Within scalar-relativistic MP2, a neutral Mn atom interacting with a neutral Br atom in vacuum (ΔE = E_pair − ΣE_atom, lowest electronic state identified) (remark: not checked against measurements; less sure, as one determinant describes the pair poorly) is found to have a pair interaction energy at an interatomic distance of 1 Å of 109.1 eV, a pair interaction energy at an interatomic distance of 1.6 Å of 6.094 eV and a pair interaction energy at an interatomic distance of 1.8 Å of 0.668 eV.
The reaction O-[C6H11]* + MoO2Cl2 → O-MoOCl2(O[C6H11])* at a full inhibitor layer of 3-hexyne (bound by hexyne + H* → C6H11*; 2.7 per nm²), less one molecule per cell, on amorphous TiO2 with 4.1 OH/nm² (1.46 nm² supercell, gas pressure 10 Pa) was studied in transition-state theory on rev-vdW-DF2//r²SCAN+rVV10 (remark: not checked against measurements; its electronic state is in doubt; one patch of a glass that a learned potential made; the product can fall back, so it assumes a further step that takes 1 s; with estimated vibrations), where its log10 of net reaction events per site per second at 250 °C, disregarding competing reactions equals -9.0, its log10 of net reaction events per site per second at 400 °C, disregarding competing reactions equals -7.4 and its log10 of net reaction events per site per second at 550 °C, disregarding competing reactions equals -8.2.
Within r²SCAN-D4//ωB97X-D3(BJ), the gas-phase dissociative ionization e⁻ + Ni(CO)3(thf) → Ni(CO)2(thf)⁺ + CO + 2 e⁻ (thf: tetrahydrofuran) (remark: not checked against measurements; the double hybrid and the other functionals disagree) is found to have a thermochemical threshold at 0 K of 8.35 eV.
Within r²SCAN, hcp Ru (11-23)[1-100] symmetric tilt grain boundary containing Si (substitutional at the most compressed Ru site, one solute per 0.83 nm²) (remark: this method missed its lab check) is found to have a segregation energy ΔE_seg from a bulk Ru substitutional site (negative if bound) of -0.21 eV.
An O atom (bonded to 2 Ga and 1 Zn; 2.58 Å from the defect) at an O vacancy holding two H (charge 0; as two H on metals; the missing O was bonded to 2 In, 1 Ga and 1 Zn; nearest metals In at 1.6 Å, Ga at 1.8 Å, Zn at 2.7 Å, In at 3.3 Å and Ga at 3.8 Å) in amorphous In-Ga-Zn-O (In:Ga:Zn = 1:3:2) was studied in LAK on r²SCAN geometries (remark: such values missed their lab check; a learned potential made the glass; the structure isn't a minimum in HSE06; includes a lasting rearrangement of the glass), where its nuclear quadrupole coupling constant C_Q of ¹⁷O equals 4.53 MHz.
Within RPBE-D3//r²SCAN+rVV10, Ti(OMe)4 adsorbed on Si(100)-(2×1), with one OH and one H on each dimer, and every OH on the same side of the row (coverage 0.85 per nm², reacted: TiC4H13O5 (with OH from the surface, on Si)) (remark: not checked against measurements; counts from the monomer, though the vapour can be largely dimers; other products may be lower) is found to have an adsorption energy of the reacted state relative to the gas-phase molecule (negative if exothermic) of -0.81 eV.
the gas-phase dissociative ionization e⁻ + InH(OiPr) → In(OiPr)⁺ + H + 2 e⁻ was studied in r²SCAN-D4//ωB97X-D3(BJ) (remark: not checked against measurements), where its thermochemical threshold at 0 K equals 9.14 eV.
The reaction N-H* + WOCl4 → N-WOCl3* + HCl on a-Si3N4 with an areal density of 4.3 per nm² for NH2 and 4.3 per nm² for NH (in-plane cell area 1.16 nm²) was studied in r²SCAN+rVV10 (remark: not checked against measurements; its edge-sharing tetrahedra may be unusually reactive; one patch of a glass that a learned potential made; the slab has a lower form), where its reaction energy before product desorption, relative to the separated reactants equals -0.68 eV, its reaction energy from the separated reactants to the separated products equals -0.37 eV, its reaction energy from the separated reactants to the separated products, with the surface annealed equals -0.52 eV and its reaction energy for desorption of the gaseous product equals 0.31 eV.